compound & system & method & remark & result \\
\hline
antipolar Pbca Hf$_{0.5}$Zr$_{0.5}$O$_2$ (100) slab in vacuum (6 cation layers) & 10.0 x 5.2 x 5.1 Å reference cell for hkl, interleaved Hf and Zr planes, top and bottom surfaces each with 2 H$_2$O adsorbed per 27 Å² cell & r2SCAN on r2SCAN+rVV10 geometries & not checked against measurements & relative energy ΔE taking the bulk m-phase (P21/c) and isolated H$_2$O at 0 K as zero 2.5 meV per cation; total energy of the corresponding bulk phase relative to the bulk m-phase (P21/c) 40.9 meV per cation \\
free-standing (100) slab of tetragonal (P42/nmc) HfO$_2$ with 8 cation layers & planes indexed using lattice constants 3.6, 3.6, 5.2 Å, after adsorption of 5 H$_2$O on each face of the 37 Å² cell & one-shot HSE06 on r2SCAN+rVV10 orbitals and geometries & not checked against measurements; it may have no barrier to the lower form; only metastable & relative energy ΔE taking the bulk m-phase (P21/c) and isolated H$_2$O at 0 K as zero -27.2 meV per cation \\
free-standing (101) slab of tetragonal (P42/nmc) ZrO$_2$ with 5 cation layers & planes indexed using lattice constants 3.6, 3.6, 5.2 Å, after adsorption of 2 H$_2$O on each face of the 45 Å² cell & r2SCAN+rVV10 & not checked against measurements & relative energy ΔE taking the bulk m-phase (P21/c) and isolated H$_2$O at 0 K as zero 182.6 meV per cation; total energy of the corresponding bulk phase relative to the bulk m-phase (P21/c) 60.9 meV per cation \\